DFT results

| Crystal | Symmetry | Case | Method | Remark | Result | experiment |
|---|---|---|---|---|---|---|
| MnCoNiMg | F-43m | - | HSE06 hybrid DFT | doubtful | lowest optical phonon at the zone centre (negative if imaginary) 163.2 cm⁻¹ | - |
| cubic SrPbFeTaO₆ | No. 216 | - | PET-OMat-S (machine-learned potential) | not the ground state | lowest optical phonon at the zone centre (negative if imaginary) -70.72 cm⁻¹ | - |
| monoclinic Cs₃RbAuI₂Cl | No. 6 | - | DFT (PBEsol) | - | lowest optical phonon at the zone centre (negative if imaginary) 21.16 cm⁻¹; mean electronic relative permittivity 3.044; long-wavelength refractive index (mean over directions) 1.745 | - |
| rhombohedral Sc₂CdO₄ | No. 160 | - | r2SCAN+D3(BJ)-ATM | - | lowest optical phonon at the zone centre (negative if imaginary) 63.45 cm⁻¹; mean electronic relative permittivity 4.321; long-wavelength refractive index (mean over directions) 2.079; birefringence (extraordinary less ordinary index) 0.011 | - |
| BSe | Fmm2 | - | rev-vdW-DF2 | - | lowest optical phonon at the zone centre (negative if imaginary) 117.4 cm⁻¹ | - |
| InAlAsBi | P2221 | - | PET-MAD-S 1.6 (machine-learned potential) | - | lowest optical phonon at the zone centre (negative if imaginary) 37.53 cm⁻¹ | - |
| BaCaS2 | R-3m | +1.6% biaxial strain in the (0001) plane | WC | - | lowest optical phonon at the zone centre (negative if imaginary) 106.4 cm⁻¹ | - |
| monoclinic Cd₂ZnSeTe₂ | No. 8 | - | DFT (PBEsol) | - | lowest optical phonon at the zone centre (negative if imaginary) 38.61 cm⁻¹ | - |
| orthorhombic NbCrCo | No. 74 | at 3 GPa | HSE06 hybrid DFT | - | lowest optical phonon at the zone centre (negative if imaginary) -135.3 cm⁻¹ | - |
| L12 TiAl₃ | - | - | HSE06 hybrid DFT | - | lowest optical phonon at the zone centre (negative if imaginary) 268.6 cm⁻¹ | - |
| MgB2GeN4 | I-42m | +2.4% uniaxial strain along [100], other dimensions held | r2SCAN meta-GGA | - | lowest optical phonon at the zone centre (negative if imaginary) 316.7 cm⁻¹; mean electronic relative permittivity 5.058; long-wavelength refractive index (mean over directions) 2.249 | - |
| cubic MgScIrRh | No. 216 | - | HSE06 hybrid DFT | - | lowest optical phonon at the zone centre (negative if imaginary) 157.8 cm⁻¹ | - |
| orthorhombic VWAgPt | No. 47 | - | r2SCAN meta-GGA | - | lowest optical phonon at the zone centre (negative if imaginary) 74.26 cm⁻¹ | - |
| 4H-ZnS | P63mc | - | DFT (PBEsol) | - | lowest optical phonon at the zone centre (negative if imaginary) 55.41 cm⁻¹; mean electronic relative permittivity 6.062; long-wavelength refractive index (mean over directions) 2.462; birefringence (extraordinary less ordinary index) 0.013 | ZnS (phase not stated): electronic permittivity = 5.13 (square of refractive index), refractive index = 2.368 (single crystal, at 589.3 nm, 300 K); ZnS (wurtzite, P63mc): size of the birefringence = 0.004 (single crystal, at 1400 nm) |
| rhombohedral GePTe₃ | No. 148 | -1.5% biaxial strain in the (0001) plane | vdW-DF3-opt2 | - | lowest optical phonon at the zone centre (negative if imaginary) 55.88 cm⁻¹ | - |
| open-framework Si (Si24) | Cmcm | -1.6% uniaxial strain along [010] | BEEF-vdW | - | lowest optical phonon at the zone centre (negative if imaginary) 54.32 cm⁻¹ | - |
| tetragonal MoPt₂Zn | No. 123 | - | HSE12+SOC | - | lowest optical phonon at the zone centre (negative if imaginary) 92.38 cm⁻¹ | - |
| triclinic ZnPbSn₂P₃Sb | No. 1 | +1% biaxial strain in the (100) plane | PET-OMAD-S (machine-learned potential) | - | lowest optical phonon at the zone centre (negative if imaginary) 46.59 cm⁻¹ | - |
| rhombohedral Sc₄Au₃In | No. 166 | at 3 GPa | HSE06 hybrid DFT | - | lowest optical phonon at the zone centre (negative if imaginary) 24.28 cm⁻¹ | - |
| rhombohedral Ca₄N₂ClI | No. 166 | -1.2% biaxial strain in the (11-20) plane | r2SCAN meta-GGA | - | lowest optical phonon at the zone centre (negative if imaginary) 67.69 cm⁻¹ | - |
| trigonal ScAl₂Si₂ | No. 164 | - | DFT-LDA | - | lowest optical phonon at the zone centre (negative if imaginary) 158.1 cm⁻¹ | - |
| PdSe2Br6 | P-1 | at 3 GPa | HSE06+D3 | doubtful: it relaxed to a cell whose proportions differ from the given one's by over 8% | lowest optical phonon at the zone centre (negative if imaginary) 44.51 cm⁻¹ | - |
| CrB-type VB | - | -0.8% uniaxial strain along [010] | PET-OMAD-S (machine-learned potential) | - | lowest optical phonon at the zone centre (negative if imaginary) 285.2 cm⁻¹ | - |
| TiO2(B) | C2/m | +1.5% uniaxial strain along [001], other dimensions held | r2SCAN meta-GGA | - | lowest optical phonon at the zone centre (negative if imaginary) 130.1 cm⁻¹; mean electronic relative permittivity 5.525; long-wavelength refractive index (mean over directions) 2.350 | unstrained TiO2 (phase not stated): refractive index = 2.5 (powder); unstrained TiO2 (rutile, P42/mnm): electronic permittivity = 7.37 (weighted mean over directions) |
| tetragonal Ir₂AgAuSn₈ | No. 139 | - | DFT (PBEsol) | - | lowest optical phonon at the zone centre (negative if imaginary) 57.61 cm⁻¹ | - |
| tetragonal V₂Co₃ | No. 139 | at 4 GPa | r2SCAN meta-GGA | - | lowest optical phonon at the zone centre (negative if imaginary) 110.2 cm⁻¹ | - |
| Al3P2As | I-4m2 | - | DFT (PBEsol) | - | lowest optical phonon at the zone centre (negative if imaginary) 101.8 cm⁻¹; mean electronic relative permittivity 8.714; mean lattice thermal conductivity at 300 K 41.40 W/(m K); lattice thermal conductivity across the c axis at 300 K 46.92 W/(m K); mean lattice thermal conductivity at 300 K with a single isotope of each element 41.40 W/(m K); long-wavelength refractive index (mean over directions) 2.952 | - |
| InGaAsBi | I212121 | - | r2SCAN meta-GGA | metallic, and in good metals electrons carry most of the heat; the lattice part leaves out scattering by electrons, so may be too high | lowest optical phonon at the zone centre (negative if imaginary) 40.88 cm⁻¹; mean lattice thermal conductivity at 300 K 5.154 W/(m K); mean lattice thermal conductivity at 300 K with a single isotope of each element 5.162 W/(m K) | - |
| tetragonal WFe₃Si₂ | No. 123 | -0.75% uniaxial strain along [100] | HSE06 hybrid DFT | - | lowest optical phonon at the zone centre (negative if imaginary) 131.9 cm⁻¹ | - |
| cubic InCu₄Sn | No. 216 | - | PET-MAD-S 1.6 (machine-learned potential) | - | lowest optical phonon at the zone centre (negative if imaginary) 47.19 cm⁻¹ | - |
| In3Al2N3P2 | R3m | on the lattice of Ga3Al2N3P2 | r2SCAN meta-GGA | - | lowest optical phonon at the zone centre (negative if imaginary) -37.58 cm⁻¹ | - |
| Be2Hg2ZnS5 | I-4m2 | - | r2SCAN meta-GGA | - | lowest optical phonon at the zone centre (negative if imaginary) 20.13 cm⁻¹ | - |